Formula & Method & Shortest bond from adsorbate Ni to surface Si [Å] & Shortest bond from adsorbate C to surface Si [Å] & Longest Ni-C bond length within the adsorbate [Å] & Longest C-C bond length within the adsorbate [Å] \\
\hline
Ni(CH2CHCH2)Cp adsorbed on Ni/Si-terminated NiSi(010) (axes b < a < c) & rev-vdW-DF2 & 2.29 & 1.92 & 2.18 & 1.51 \\